| Formula | Space group | Theory | Calculated band gap Eg [eV] |
|---|---|---|---|
| Mg3InSb3 | P2/m | DFT-r2SCAN | 0.48 |
| USb2O6 | C2/m | DFT-HSE06 | 2.60 |
| YB2C | R-3m | DFT-r2SCAN | 0.00 |
| 3R-ZrCl2 | R3m | HSE06 with spin-orbit coupling | 1.36 |
| LaAcO3 | P3m1 | DFT-HSE06 | 5.25 |
| TlBH4 | Pnma | DFT-HSE06 | 4.45 |
| Li2CaSiO4 | Pmn2_1 | DD-r²SCANH | 8.91 |
| HgV2TeO8 | P-4 | DFT-HSE06 | 3.80 |
| NaAsF6 | I4/m | DFT-HSE06 | 8.16 |
| LiThCuP2 | P-3m1 | DFT-r2SCAN | 0.71 |
| CaPoO3 | R3c | DFT-HSE06 | 2.76 |
| TeCl6 | R-3 | DFT-HSE06 | 2.22 |
| LiAg3O2 | Ibam | DFT-HSE06 | 1.86 |
| Li4TiCuP3 | Imm2 | r²SCAN+rVV10 | 1.04 |
| Li4TiSiO6 | Cm | DFT-HSE06 | 5.90 |
| Rb3LuF6 | C2/c | DFT-r2SCAN | 5.91 |